Computed values

Within r²SCAN on HSE06 geometries, the Cr-Au pair ($\mathrm{Cr_{i}}$–$\mathrm{Au_{Si}}$) in diamond cubic Si (charge state +1, S = 1, approximately C_3v symmetry) (remark: may be spin-contaminated) is found to have a total gold spin population of -0.27 electrons, a total chromium spin population of 3.37 electrons and a total silicon spin population of -1.10 electrons.